Computed values

Calculations on half-Heusler HfPtPb (space group F-43m) with DFT-r2SCAN yield a net magnetic moment of 0.0 μB per atom.
Calculations on Ba9Ca3La4Fe8O30 (space group P1) with r2SCAN+U (remark: the magnetic order is undecided) yield a net magnetic moment of 0.4 μB per atom.
With DFT-r2SCAN, we obtain for NaY3C2 (space group P63/mmc) a net magnetic moment of 0.0 μB per atom.
Calculations on Hf4ReZn3 (space group Pmmm) with DFT-PBEsol yield a net magnetic moment of 0.0 μB per atom.
Calculations on RuCo₂ (space group Cmcm, #63) with DFT-r2SCAN yield a net magnetic moment of 0.0 μB per atom.
With DFT-HSE06, we obtain for Al₃LaO₆ (space group C2/c, #15) a net magnetic moment of 0.0 μB per atom.
With DFT-HSE06, we obtain for BiAs3O6 (space group Pc) a net magnetic moment of 0.0 μB per atom.
With DFT-r2SCAN, we obtain for Ru₄₇Re₈Ca (space group P6̄m2, #187) a net magnetic moment of 0.0 μB per atom.